Simulation summary

* NaH₃F₄ [P6₃22]: r2SCAN+rVV10 mass per unit volume 1.97 g/cm³, ΔE vs. competing phases 14 meV per atom, cohesive energy E_c 3.52 eV atom⁻¹
* PdAg2S [Cmcm]: DFT (r2SCAN) mass per unit volume 8.47 g/cm³, ΔE vs. competing phases 38 meV per atom, cohesive energy E_c 3.39 eV atom⁻¹, DOS at the Fermi level 0.10 per eV per atom
* Rh₂As [Fm3̄m]: DFT (PBE) mass per unit volume 9.88 g/cm³, cohesive energy E_c 5.26 eV atom⁻¹, DOS at the Fermi level 0.37 per eV per atom
* TaOsK₂O₆ [Fm3̄m]: DFT (r2SCAN) mass per unit volume 7.39 g/cm³, cohesive energy E_c 5.68 eV atom⁻¹
* Be₄FeTi [P3̄m1]: DFT (r2SCAN) mass per unit volume 3.94 g/cm³, cohesive energy E_c 4.30 eV atom⁻¹, DOS at the Fermi level 0.34 per eV per atom
* PdBa₈P [P6̄m2]: DFT (r2SCAN) mass per unit volume 3.66 g/cm³, cohesive energy E_c 2.79 eV atom⁻¹, DOS at the Fermi level 0.75 per eV per atom
* copper metavanadate (CuV₂O₆) [P4/mmm]: DFT (r2SCAN) mass per unit volume 1.80 g/cm³, cohesive energy E_c 5.43 eV atom⁻¹
* PtIr₂Mg₅ [P4/mmm]: DFT (r2SCAN) mass per unit volume 9.17 g/cm³, cohesive energy E_c 4.02 eV atom⁻¹, DOS at the Fermi level 0.267 per eV per atom
* YMn2O4 [P2/m]: r2SCAN+U mass per unit volume 4.87 g/cm³, ΔE vs. competing phases 29 meV per atom
* Lu2MnPt2 [Cmmm]: DFT (r2SCAN) mass per unit volume 12.48 g/cm³, ΔE vs. competing phases 167 meV per atom, cohesive energy E_c 5.59 eV atom⁻¹, DOS at the Fermi level 0.54 per eV per atom
* SrCuSi2O6 [P-1]: DFT (r2SCAN) mass per unit volume 3.80 g/cm³, ΔE vs. competing phases 23 meV per atom, cohesive energy E_c 5.88 eV atom⁻¹
* GaNi₂Lu₆ [Immm]: DFT (r2SCAN) mass per unit volume 10.20 g/cm³, ΔE vs. competing phases -15 meV per atom, cohesive energy E_c 4.63 eV atom⁻¹, DOS at the Fermi level 0.69 per eV per atom
* Os₂Zr₂Ba₃O₁₂ [Pn3̄m]: DFT (r2SCAN) mass per unit volume 7.21 g/cm³, cohesive energy E_c 6.24 eV atom⁻¹
* RuSr₂NaO₆ [P2₁/c]: DFT (PBE) mass per unit volume 4.77 g/cm³, ΔE vs. competing phases -15 meV per atom, cohesive energy E_c 4.81 eV atom⁻¹, DOS at the Fermi level 0.58 per eV per atom
* Pd₂Mn₄Ba₃As₆ [I4/mmm]: DFT (r2SCAN) mass per unit volume 6.17 g/cm³, ΔE vs. competing phases 24 meV per atom, cohesive energy E_c 3.88 eV atom⁻¹, DOS at the Fermi level 0.25 per eV per atom
* VCoLi₂O₄ [R3̄m]: DFT (r2SCAN) mass per unit volume 4.68 g/cm³, ΔE vs. competing phases 86 meV per atom, cohesive energy E_c 5.14 eV atom⁻¹
* NiCNCl [Immm]: DFT (r2SCAN) mass per unit volume 2.84 g/cm³, ΔE vs. competing phases 300 meV per atom, cohesive energy E_c 4.70 eV atom⁻¹
* AuRb₂P [Cmcm]: r2SCAN+rVV10 mass per unit volume 5.47 g/cm³, ΔE vs. competing phases -56 meV per atom, cohesive energy E_c 2.81 eV atom⁻¹
* MnSrSbAs [Pnma]: DFT (r2SCAN) mass per unit volume 5.45 g/cm³, cohesive energy E_c 3.49 eV atom⁻¹, DOS at the Fermi level 0.021 per eV per atom
* La2Ni9B6 [R-3m]: DFT (PBE) mass per unit volume 7.07 g/cm³, ΔE vs. competing phases 117 meV per atom, cohesive energy E_c 5.55 eV atom⁻¹, DOS at the Fermi level 0.52 per eV per atom
* ScKO₂ [R3̄m]: r2SCAN+rVV10 mass per unit volume 3.57 g/cm³, ΔE vs. competing phases -126 meV per atom, cohesive energy E_c 5.80 eV atom⁻¹ [observed: density 3.46 g/cm³ (α-NaFeO2 type, powder)]
* perovskite rubidium manganese fluoride [Pm3̄m]: DFT (r2SCAN) mass per unit volume 4.35 g/cm³, ΔE vs. competing phases -27 meV per atom, cohesive energy E_c 4.33 eV atom⁻¹ [observed: density 4.317 g/cm³ (cubic perovskite, 300 K, X-ray density)]
* ZnCu [I4₁/amd]: DFT (r2SCAN) mass per unit volume 8.59 g/cm³, ΔE vs. competing phases 11 meV per atom, cohesive energy E_c 2.78 eV atom⁻¹, DOS at the Fermi level 0.23 per eV per atom [observed: ZnCu (zhanghengite, Pm-3m): density 8.32 g/cm³ (calculated from X-ray cell)]
* Ga₆MnLu₂ [Fm3̄m]: DFT (PBE) mass per unit volume 8.39 g/cm³, ΔE vs. competing phases 11 meV per atom, cohesive energy E_c 3.53 eV atom⁻¹, DOS at the Fermi level 0.28 per eV per atom